DFT results

Crystal, Space group, Method, "Sizes of spin moments (with spin-orbit coupling, Pu) [μB]", Net spin moment (with spin-orbit coupling) [μB per formula unit]
YPu₃Te₄, No. 65, r²SCAN+rVV10, 5.11, 5.69